Simulation summary

According to r2SCAN, rhombohedral GaPt8Sr3 (R3m) has a field gradient Vzz (Ga) of -6.20 ×10²¹ V/m², a field gradient's asymmetry (Ga) of 0.00, a quadrupole coupling size (Ga) of 25.7 MHz and a highest NQR line (Ga) of 12.8 MHz. At the r2SCAN+rVV10 level, orthorhombic BeHI (Cmc21) shows a field gradient Vzz (Be) of -0.34 ×10²¹ V/m², a field gradient's asymmetry (Be) of 0.72, a quadrupole coupling size (Be) of 0.437 MHz, a highest NQR line (Be) of 0.236 MHz, a field gradient Vzz (H) of 1.54 ×10²¹ V/m² and a field gradient's asymmetry (H) of 0.29. According to r2SCAN, tetragonal Co4Ga3Sc (P4/mmm) has a field gradient Vzz (Sc) of -0.13 ×10²¹ V/m², a field gradient's asymmetry (Sc) of 0.00, a quadrupole coupling size (Sc) of 0.703 MHz, a highest NQR line (Sc) of 0.151 MHz, a field gradient Vzz (Co) of 0.73 ×10²¹ V/m² and a field gradient's asymmetry (Co) of 0.95. At the r2SCAN level, monoclinic Au5Ga (P21/m) shows a field gradient Vzz (Ga) of -2.88 ×10²¹ V/m², a field gradient's asymmetry (Ga) of 0.24, a quadrupole coupling size (Ga) of 11.9 MHz and a highest NQR line (Ga) of 6.01 MHz. At the r2SCAN level, Nb3CuAl3Si2 (P-62m) shows a field gradient Vzz (Nb) of 0.85 ×10²¹ V/m², a field gradient's asymmetry (Nb) of 0.21, a quadrupole coupling size (Nb) of 6.60 MHz, a highest NQR line (Nb) of 1.10 MHz, a field gradient Vzz (Cu) of 4.12 ×10²¹ V/m² and a field gradient's asymmetry (Cu) of 0.00. At the r2SCAN level, trigonal F4NaTl (P3121) shows a field gradient Vzz (Na) of 0.30 ×10²¹ V/m², a field gradient's asymmetry (Na) of 0.63, a quadrupole coupling size (Na) of 0.766 MHz and a highest NQR line (Na) of 0.407 MHz. At the r2SCAN level, CrNi6Au (P4/mmm) shows a field gradient Vzz (Cr) of 1.00 ×10²¹ V/m², a field gradient's asymmetry (Cr) of 0.00, a quadrupole coupling size (Cr) of 3.64 MHz and a highest NQR line (Cr) of 1.82 MHz. According to r2SCAN, Zr4AlSnC2 (P-6m2) has a field gradient Vzz (Al) of -5.29 ×10²¹ V/m², a field gradient's asymmetry (Al) of 0.00, a quadrupole coupling size (Al) of 18.7 MHz, a highest NQR line (Al) of 5.62 MHz, a field gradient Vzz (Sn) of -32.1 ×10²¹ V/m² and a field gradient's asymmetry (Sn) of 0.00.